First-principles data

According to DFT-PBE, Sc4AlGa3O12 (space group R3, no. 146) (remark: doubtful: it includes the strain energy of another functional's geometry) has a formation energy of -2.88 eV per atom. At the r2SCAN+rVV10 level, Ge3SSeTe (space group P3m1) (remark: doubtful: it includes the strain energy of another functional's geometry) shows a formation energy of -0.14 eV per atom. According to MACE-MPA-0 (machine-learned potential), BaCaHf2O6 (space group I-42m) has a formation energy of -3.50 eV per atom. At the DFT-r2SCAN level, ZrHf2Nb2N5 (space group Imm2, no. 44) (remark: doubtful: it includes the strain energy of another functional's geometry) shows a formation energy of -1.59 eV per atom. According to optB88-vdW, LaB5C (space group P4mm, no. 99) (remark: doubtful: it includes the strain energy of another functional's geometry) has a formation energy of -0.35 eV per atom. According to SevenNet-l3i5 (machine-learned potential), ordered K0.5Na0.5F (space group R-3m, no. 166) has a formation energy of -2.74 eV per atom. According to DFT-PBE, Cu2AlGaS4 (space group I-4) has a formation energy of -0.70 eV per atom. According to DFT-PBE, Hf2TiVO8 (space group Cm) (remark: doubtful: it includes the strain energy of another functional's geometry) has a formation energy of -2.97 eV per atom. At the DFT-PBEsol level, Hf5TiMo2N4 (space group C2, no. 5) shows a formation energy of -1.14 eV per atom. According to DFT-r2SCAN, In5AlAsNSb4 (space group Pm, no. 6) has a formation energy of -0.12 eV per atom. According to DFT-r2SCAN, Au3Ag4In5 (space group Cm, no. 8) has a formation energy of -0.09 eV per atom. At the DFT-PBEsol level, Ti4TeS3 (space group P-6m2) shows a formation energy of -1.33 eV per atom. According to r2SCAN+D3(BJ), SnPbSi4C3Ge3 (space group Cm, no. 8) (remark: doubtful: it includes the strain energy of another functional's geometry) has a formation energy of 0.45 eV per atom. According to PBE+D3, a two-dimensional crystal of CdBiO2Cl (space group P2_1/m, no. 11) (1 ML) has a formation energy of -1.10 eV per atom. At the PET-OMat-S (machine-learned potential) level, Na2CuInP2 (space group P-4m2) shows a formation energy of -0.27 eV per atom. At the PET-OMAD-S (machine-learned potential) level, TiWRh2 (space group P4/mmm, no. 123) shows a formation energy of -0.41 eV per atom. At the PBE+D3(BJ) level, a sheet of BiSbSe2Te (space group R3m) (1 layer) shows a formation energy of -0.17 eV per atom. At the revTPSS level, RbAuI3 (space group C2/m, no. 12) (remark: doubtful: it includes the strain energy of another functional's geometry) shows a formation energy of -0.75 eV per atom. At the DFT-PBE level, HfGe5N4O6 (space group Cm, no. 8) (remark: doubtful: it includes the strain energy of another functional's geometry) shows a formation energy of -0.99 eV per atom. At the DFT-PBEsol level, KLiTa2O6 (space group R3, no. 146) shows a formation energy of -2.72 eV per atom. According to DFT-PBE, WGeSi (space group I4mm) (remark: doubtful: it includes the strain energy of another functional's geometry) has a formation energy of -0.09 eV per atom. According to RPBE, Zr2GeSiO8 (space group I-4, no. 82) (remark: doubtful: it includes the strain energy of another functional's geometry) has a formation energy of -2.54 eV per atom. According to DFT-PBEsol, IrCuAl2 (space group P6_3mc, no. 186) has a formation energy of -0.53 eV per atom. According to DFT-PBEsol, GaAl5AsP5 (space group Pmm2, no. 25) (remark: doubtful: it includes the strain energy of another functional's geometry) has a formation energy of -0.53 eV per atom.